r2SCAN+U predicts that CrBa2F6 (space group Cmce) has a saturation magnetic polarisation Js of 0.33 T.
r²SCAN predicts that NaEuPd2Sn4 (space group Amm2) has a saturation magnetic polarisation Js of 0.44 T and a spin polarisation P(EF) of 20 %.